* Ca8Hf3GeO16 (space group P21/m), pair: Ge Hf: PET-MAD scaled to r2SCAN, in a cluster expansion on structures that the potential relaxed and DFT didn't order–disorder Tc (MLIP cluster expansion, rescaled to DFT) 1110 K, complete disordering temperature (MLIP-based cluster expansion, scaled to DFT) 1210 K, antisite defect fraction xAS(1000 K) from a DFT-scaled MLFF cluster expansion 2.9 %, ordering energy from an MLIP-based cluster expansion, scaled to DFT 12 meV atom⁻¹